r2SCAN with HSE06 band edges gives a nitrogen interstitial (N_i) in ordered Ga0.25Al0.75N (Cm) a zero-phonon line energy E_ZPL for capture of an electron by the defect with charge 0 of 2.30 eV, a reorganisation energy λ for electron capture by a centre of charge 0 of 0.96 eV, an avg. phonon energy (e⁻ capture at q = 0) of 96 meV, a lower-bound Huang-Rhys factor for capture of an electron by the defect with charge 0 of 10.0, a classical CC-diagram barrier to nonradiative electron trapping by a defect of charge 0 of 0.47 eV and a vertical emission energy for radiative electron capture by the 0 state of 1.34 eV.

r2SCAN predicts that the (010) surface of Mg2Nb2O7 (C2/m) (ending in MgO2 over Nb2O3) has a surface relaxation Δz of the outer O atoms (relative to the slab center, outward positive) of 0.07 angstrom and a surface relaxation Δz of the outer Mg atoms (relative to the slab center, outward positive) of -0.29 angstrom.

r2SCAN gives the (110) surface plane of NiCrB3 (Cmcm) (Cr-terminated, with Ni beneath) an isotropic part of the surface stress tensor (positive for tension) of -0.1 N/m.

r2SCAN gives S on O's site next to Sn on Hf's site in monoclinic HfO2 (P21/c) (remark: a level of S_O–Sn_Hf may be missing) a metastable (5+/4+) charge transition level above the VBM of -0.35 eV, a metastable (4+/3+) charge transition level above the VBM of 1.19 eV, a metastable (3+/2+) charge transition level above the VBM of 0.28 eV, a metastable (2+/+) charge transition level above the VBM of 1.47 eV, a metastable (+/0) charge transition level above the VBM of 0.57 eV and a metastable (0/-) charge transition level above the VBM of 4.10 eV.

HSE06 predicts that aluminum replacing gallium next to hafnium replacing indium (AlGa–HfIn) in InGaZnO4 (IGZO) (P2/m) (chemically ordered alloy) has a μ_spin(q = +1) of 0 μB.

r2SCAN+rVV10 with HSE06 band edges gives a hydrogen interstitial (H_i) in ordered AlSb0.75As0.25 (P-43m) (optimal growth conditions for forming the defect) a formation energy ΔE_f with the Fermi level at the center of the bandgap of 1.75 eV.

r2SCAN with HSE06 band edges gives a vacant barium site (VBa) in La2BaO4 (Pnma) a (+/0) charge transition level above the VBM of 0.42 eV, a (+/0) charge transition level below the CBM of 4.13 eV, a (0/2-) charge transition level above the VBM of 0.84 eV and a (0/2-) charge transition level below the CBM of 3.71 eV.

r2SCAN predicts that the (100) surface plane of InAuZr (F-43m) (terminated by half a plane of Au, with ZrIn beneath, from the bulk band edges) has an ionization potential (IP) of 4.64 eV.